{"compound": "tetragonal LuSi2NbO8", "space_group": "#119", "system": "substitutional Fe on the Si site (FeSi) (site 1 of 2), 1-in-6 replacement", "method": "PBE", "highest spin magnetic moment among all atomic sites [μB]": 3.160}
{"compound": "tetragonal Fe2CoNi (110) surface", "space_group": "#123", "system": "8.1 Å thick layer", "method": "PBEsol", "highest spin magnetic moment among all atomic sites [μB]": 2.896}
{"compound": "cubic sodium hexafluorobismuthate (NaBiF6)", "space_group": "#225", "system": "neutral Na vacancy defect (VNa), 32 atoms/cell", "method": "r2SCAN", "highest spin magnetic moment among all atomic sites [μB]": 0.099}
{"compound": "tetragonal cadmium selenochromite (CdCr2Se4)", "space_group": "#141", "method": "PBEsol", "highest spin magnetic moment among all atomic sites [μB]": 2.951}